We ran r2SCAN+rVV10 on an O_F center in CdF2 (cadmium fluoride) [I4/mmm, no. 139] (under -1.2% of biaxial strain in the (001) plane, 6.25% O) and found that its M_tot per cell is 1 μB and its maximum local spin moment is 0.646 μB.
We ran PBE+D4 on Sb substituting for Se (site 7 of 7) in BaGa4Se7 [Pc] (1 in 14) (remark: doubtful) and found that its M_tot per cell is 0.290 μB and its maximum local spin moment is 0.059 μB.